We ran DFT-HSE06 on Cs2TeO2F4 (I4/mmm) and found that its mass density is 4.122 g/cc.